Computed values

[r2SCAN+rVV10 with HSE06 band edges] Au(111) [Fm-3m] on a Na2PtO2(001) [Immm] substrate (remark: this method failed a lab check: a barrier's change between two metals on one substrate): electron injection barrier = 2.41 eV, hole injection barrier = 0.776 eV
[r2SCAN+rVV10] La2Si2O7(001) [P21/c] covered by LuMg(111) [Pm-3m], fit 2: shortest interfacial contact distance = 2.15 angstrom, interface dipole barrier = 0.946 eV
[r2SCAN+rVV10] Fddd Sc2Se3(001) on Fm-3m NaI(110): work of separation = 0.454 J m⁻², shortest interfacial contact distance = 2.93 angstrom, interface dipole barrier = 0.342 eV
[r2SCAN+rVV10] P2O5(100) [Pnma] covered by Mn2Au(001) [I4/mmm] (remark: this method failed a lab check: work of separation): work of separation = 0.267 J m⁻²
[r2SCAN+rVV10 with HSE06 band edges] Al(110) [Fm-3m] on a ZnSiAs2(110) [I-42d] substrate (remark: this method failed a lab check: a barrier's change between two metals on one substrate): electron injection barrier = 1.06 eV, hole injection barrier = 0.635 eV
[r2SCAN+rVV10] HfH2(101) [I4/mmm] covered by W(100) [Pm-3n]: work of separation = 3.82 J m⁻², shortest interfacial contact distance = 1.90 angstrom, work function difference (W minus HfH2) = 1.32 eV
[r2SCAN+rVV10] Al2O3(0001) [R-3c] covered by BaBr2(001) [Pnma]: work of separation = 1.10 J m⁻², shortest interfacial contact distance = 2.46 angstrom, interface dipole barrier = -0.664 eV
[r2SCAN+rVV10] Mo2C(110)–Ag(111) interface: work of separation = 2.58 J m⁻², metal–substrate work of adhesion W_a (not exceeding 2σ_metal) = 2.48 J m⁻², contact angle θ = 0 °, interface spacing = 2.08 angstrom
[r2SCAN+rVV10] BaHBr(001) [P4/nmm] covered by ZrRu(100) [Pm-3m]: shortest interfacial contact distance = 2.66 angstrom, interface dipole barrier = 0.114 eV
[r2SCAN+rVV10 with HSE06 band edges] P4/nmm NdOCl(001) on Fm-3m Na2S(111) (remark: 4f levels left out): valence band lineup (NdOCl measured from Na2S) = -3.15 eV, conduction band lineup (NdOCl measured from Na2S) = -0.794 eV
[r2SCAN+rVV10] GaAs(111)B [F-43m] covered by Cs2S3(110) [Cmc21], fit 2: work of separation = 0.573 J m⁻², shortest interfacial contact distance = 2.28 angstrom, interface dipole barrier = -1.89 eV
[r2SCAN+rVV10 with HSE06 band edges] SrGa4(112) [I4/mmm] on a RuSb2(010) [Pnnm] substrate (remark: this method failed a lab check: a barrier's change between two metals on one substrate): electron injection barrier = -0.0549 eV, hole injection barrier = 0.577 eV